{"compound": "In5Al2GaS8", "space_group": "C2, monoclinic", "method": "PET-OMat-S (machine-learned potential)", "formation energy [eV atom⁻¹]": -0.63}
{"compound": "Pb2ZrTiO6 (PZT 50/50)", "space_group": "R3m, rhombohedral", "method": "rSCAN", "remark": "doubtful: it includes the strain energy of another functional's geometry", "formation energy [eV atom⁻¹]": -2.69}
{"compound": "MoReS2Se2", "space_group": "P3m1", "method": "rev-vdW-DF2", "formation energy [eV atom⁻¹]": -0.55}
{"compound": "SnSrTi2O6", "space_group": "Fm-3m, cubic", "method": "r²SCAN", "formation energy [eV atom⁻¹]": -2.95}
{"compound": "LaPdGa2", "space_group": "Cmmm", "method": "GGA-PBE", "formation energy [eV atom⁻¹]": -0.76}
{"compound": "Cd2SSe", "space_group": "Pmc21, orthorhombic", "method": "GGA-PBEsol", "formation energy [eV atom⁻¹]": -0.59}
{"compound": "CdSe (cadmium selenide)", "space_group": "Fm-3m, cubic", "method": "GGA-PBE", "formation energy [eV atom⁻¹]": -0.48, "observed": "CdSe (hexagonal, P63mc): formation enthalpy -136 kJ/mol"}
{"compound": "TiGe2O6", "space_group": "C2, monoclinic", "method": "MACE-MPA-0 (machine-learned potential)", "formation energy [eV atom⁻¹]": -2.26}
{"compound": "PtNi2", "space_group": "P-3m1, trigonal", "method": "r²SCAN", "remark": "doubtful: it includes the strain energy of another functional's geometry", "formation energy [eV atom⁻¹]": -0.01}
{"compound": "BiRuO3", "space_group": "R3c, rhombohedral", "method": "r²SCAN", "remark": "doubtful: it includes the strain energy of another functional's geometry", "formation energy [eV atom⁻¹]": -1.07}
{"compound": "NbTi3Si3Ge", "space_group": "Pm, monoclinic", "method": "GGA-PBE", "remark": "doubtful: it includes the strain energy of another functional's geometry", "formation energy [eV atom⁻¹]": -0.45}
{"compound": "Ba2AlTaO6 (barium aluminum tantalate)", "space_group": "P4/mmm, tetragonal", "method": "r²SCAN", "formation energy [eV atom⁻¹]": -3.29}